DFT results

* HgZn2CdS4 in Pm: HSE06 (remark: doubtful: it includes the strain energy of another functional's geometry) ΔH$_{mix}$ relative to HgZn$_3$S$_4$ (Amm2) and HgCd$_3$S$_4$ (Amm2) 15.94 meV/atom